1. monoclinic hafnia, nearest-neighbor Sn<sub>Hf</sub>–Sr<sub>Hf</sub> pair, charge -2, atom: Sn with 6 O at 1.95 to 2.15 Å, part of the defect: r2SCAN ΔSCF (remark: such values missed their lab check, which had only other elements) Sn 3d core-level binding energy shift relative to substitutional Sn on the Hf site in charge state 0 -0.53 eV, initial-state contribution to the Sn 3d core-level shift relative to substitutional Sn on the Hf site in charge state 0 -0.57 eV, final-state component of the Sn 3d CLS (vs. Sn_Hf with q = 0) 0.04 eV